Computed values

MnI$_{2}$Cl$_{8}$ [P4$_{2}$/n] by r²SCAN+U+rVV10 => density 2.95 g/cm³, energy above competing phases 88 meV/atom
Li$_{2}$Zn$_{3}$P$_{2}$H$_{2}$ [P2$_{1}$2$_{1}$2$_{1}$] by DFT-r2SCAN => density 3.58 g/cm³, energy above competing phases 39 meV/atom, cohesive energy 2.51 eV/atom
barium scandium fluoride BaScF [P4mm] by DFT-r2SCAN => density 3.68 g/cm³, energy above competing phases 77 meV/atom, cohesive energy 4.33 eV/atom, states at Fermi level 0.44 per eV per atom
molybdenum chromium iron germanide Mo$_{3}$CrFe$_{6}$Ge$_{2}$ [P3m1] by DFT-r2SCAN => density 8.75 g/cm³, energy above competing phases 95 meV/atom, cohesive energy 4.67 eV/atom, states at Fermi level 0.43 per eV per atom
rocksalt ScN, spin-unpolarized by DFT-r2SCAN => density 4.30 g/cm³, cohesive energy 6.59 eV/atom; vs experiment: ScN (cubic, Fm-3m): density 4.21 g/cm³ (theoretical (fully dense) density); ScN (rock-salt, Fm-3m): cohesive energy 6.7 eV per atom
MnSnVO6 [P21/c] by r²SCAN+U => density 4.98 g/cm³, energy above competing phases 58 meV/atom
titanium tin oxide TiSn$_{3}$O$_{5}$ [C2/m] by r²SCAN+rVV10 => density 5.79 g/cm³, energy above competing phases 57 meV/atom, cohesive energy 5.33 eV/atom, states at Fermi level 0.01 per eV per atom
rubidium chromium selenide Rb$_{2}$CrSe$_{2}$ [Immm] by r²SCAN+rVV10 => density 4.21 g/cm³, energy above competing phases -8 meV/atom, cohesive energy 3.27 eV/atom